## reaction VOCl3⁺(g) → VOCl2⁺(g) + Cl(g)
ωB97M-V//ωB97X-D3(BJ) results
remark: not checked against measurements
E_diss at 0 K: 1.59 eV

## gas-phase Cl atom loss from AuCl⁺ to form Au⁺
ωB97M-V//ωB97X-D3(BJ) results
remark: not checked against measurements; includes a large, rough spin-orbit shift
E_diss at 0 K: 1.59 eV

## gas-phase dissociation Ru(allyl)I(CO)2⁺ → Ru(allyl)(CO)2 + I⁺
ωB97M-V//ωB97X-D3(BJ) results
remark: not checked against measurements; includes a large, rough spin-orbit shift
E_diss at 0 K: 4.52 eV

## gas-phase dissociation nOctSH⁺ → CH3CH2CH2CH2CH2CH2CH2CH2 + SH⁺, parent molecule: 1-octanethiol
ωB97M-V//ωB97X-D3(BJ) results
remark: not checked against measurements
E_diss at 0 K: 4.88 eV

## gas-phase dissociation AlH(NMe2)⁺ → AlH⁺ + NMe2
ωB97M-V//ωB97X-D3(BJ) results
remark: not checked against measurements
E_diss at 0 K: 3.98 eV

## the gas-phase dissociation WO2H⁺ → W(O)H + O⁺
ωB97M-V//ωB97X-D3(BJ) results
remark: not checked against measurements
E_diss at 0 K: 11.92 eV

## the gas-phase dissociation SiH3(SMe)⁻ (in loosely held pieces) → SiH2(SMe)⁻ + H
ωB97M-V//ωB97X-D3(BJ) results
remark: not checked against measurements; the ion is at best metastable
E_diss at 0 K: 1.98 eV

## the gas-phase dissociation BH(OMe)2⁺ → B(OMe)2⁺ + H
ωB97M-V//ωB97X-D3(BJ) results
remark: not checked against measurements
E_diss at 0 K: 0.26 eV

## unimolecular decomposition of isolated Si(NiPr2)⁻ to NiPr2⁻ and atomic Si
ωB97M-V//ωB97X-D3(BJ) results
remark: not checked against measurements; a ground state's spin is unsure; more diffuse functions might bind the anion more
E_diss at 0 K: 3.19 eV

## gas-phase dissociation ZnCl(iPr-amd)⁻ → Zn(iPr-amd) + Cl⁻, iPr-amd: N,N'-diisopropylacetamidinato
ωB97M-V//ωB97X-D3(BJ) results
remark: not checked against measurements
E_diss at 0 K: 1.29 eV

## gas-phase dissociation BHMe2⁺ → BHMe⁺ + CH3
ωB97M-V//ωB97X-D3(BJ) results
remark: not checked against measurements
E_diss at 0 K: 1.19 eV

## the gas-phase dissociation SnMe2(SiH3)⁺ → SnMe2 + SiH3⁺
ωB97M-V//ωB97X-D3(BJ) results
remark: not checked against measurements
E_diss at 0 K: 3.22 eV

## the gas-phase dissociation AcOEt⁺ → CH3CH2OCO⁺ + CH3, parent molecule: ethyl acetate
ωB97M-V//ωB97X-D3(BJ) results
remark: not checked against measurements
E_diss at 0 K: 1.09 eV

## the gas-phase dissociation TiCl(OH)2⁺ → Ti(OH)2 + Cl⁺
ωB97M-V//ωB97X-D3(BJ) results
remark: not checked against measurements
E_diss at 0 K: 9.73 eV

## gas-phase dissociation SnCl3(acac)⁻ → SnCl2(acac) + Cl⁻, acac: acetylacetonato
ωB97M-V//ωB97X-D3(BJ) results
remark: not checked against measurements
E_diss at 0 K: 1.92 eV

## gas-phase dissociation Ir(MeCp)(C2H4)⁺ → Ir(C2H4) + MeCp⁺
ωB97M-V//ωB97X-D3(BJ) results
remark: not checked against measurements; a ground state's spin is unsure
E_diss at 0 K: 5.21 eV

## the gas-phase dissociation Zr(NEtMe)3⁻ → Zr(NEtMe)2⁻ + NEtMe
ωB97M-V//ωB97X-D3(BJ) results
remark: not checked against measurements; more diffuse functions might bind the anion more
E_diss at 0 K: 3.54 eV

## gas-phase dissociation PbMe2⁻ → PbMe⁻ + CH3
ωB97M-V//ωB97X-D3(BJ) results
remark: not checked against measurements
E_diss at 0 K: 1.94 eV

## gas-phase dissociation Rh(iPr-amd)(CO)⁺ → Rh(iPr-amd) + CO⁺, iPr-amd: N,N'-diisopropylacetamidinato
ωB97M-V//ωB97X-D3(BJ) results
remark: not checked against measurements; a ground state's spin is unsure; spin-contaminated
E_diss at 0 K: 9.66 eV

## gas-phase elimination of an atomic oxygen anion from IrO2Br2⁻ to leave IrOBr2
ωB97M-V//ωB97X-D3(BJ) results
remark: not checked against measurements; unsure, as CCSD(T) disagrees
E_diss at 0 K: 5.76 eV

## gas-phase dissociation Htriaz⁺ (rearranged) → (CH3)2CHNHNNC(CH3)2 + H⁺, parent molecule: 1,3-diisopropyltriazene
ωB97M-V//ωB97X-D3(BJ) results
remark: not checked against measurements; the ion is at best metastable
E_diss at 0 K: 9.29 eV

## gas-phase dissociation SiF4(PMe3)⁺ (in loosely held pieces) → SiF4 + PMe3⁺
ωB97M-V//ωB97X-D3(BJ) results
remark: not checked against measurements
E_diss at 0 K: 0.13 eV

## reaction SiCl3(O2CH)⁺(g) → SiCl2(O2CH)⁺(g) + Cl(g)
ωB97M-V//ωB97X-D3(BJ) results
remark: not checked against measurements
E_diss at 0 K: 0.81 eV

## gas-phase dissociation MgH(NEtMe)⁺ → MgH⁺ + NEtMe
ωB97M-V//ωB97X-D3(BJ) results
remark: not checked against measurements
E_diss at 0 K: 2.70 eV

## gas-phase dissociation CF3CH2CHF2⁺ → CHF2CH2⁺ (rearranged) + CF3, parent molecule: 1,1,1,3,3-pentafluoropropane
ωB97M-V//ωB97X-D3(BJ) results
remark: not checked against measurements; the ion is at best metastable
E_diss at 0 K: -0.22 eV

## dissociation of rearranged Al(SiCl3)Cl2⁺ into Al(SiCl3)Cl and Cl⁺ in the gas phase
ωB97M-V//ωB97X-D3(BJ) results
remark: not checked against measurements
E_diss at 0 K: 8.80 eV

## OH⁻ loss from MoO2Cl(OH)⁻ to form MoO2Cl in the gas phase
ωB97M-V//ωB97X-D3(BJ) results
remark: not checked against measurements
E_diss at 0 K: 5.03 eV

## VOCl⁻ + O dissociation channel of isolated VO2Cl⁻
ωB97M-V//ωB97X-D3(BJ) results
remark: not checked against measurements; unsure, as CCSD(T) disagrees
E_diss at 0 K: 6.44 eV

## gas-phase dissociation BH2(NEt2)⁺ → BH(NEt2)⁺ + H
ωB97M-V//ωB97X-D3(BJ) results
remark: not checked against measurements
E_diss at 0 K: 1.61 eV

## gas-phase dissociation C2F5CH=CH2⁺ → CF3CF2CHCH⁺ (rearranged) + H, parent molecule: 3,3,4,4,4-pentafluoro-1-butene
ωB97M-V//ωB97X-D3(BJ) results
remark: not checked against measurements
E_diss at 0 K: 2.28 eV

## the gas-phase dissociation Ag(allyl)⁺ → Ag⁺ + allyl
ωB97M-V//ωB97X-D3(BJ) results
remark: not checked against measurements; unsure, as CCSD(T) disagrees
E_diss at 0 K: 1.56 eV

## gas-phase dissociation HfCl2(NMe2)2⁻ → HfCl(NMe2)2 + Cl⁻
ωB97M-V//ωB97X-D3(BJ) results
remark: not checked against measurements
E_diss at 0 K: 2.03 eV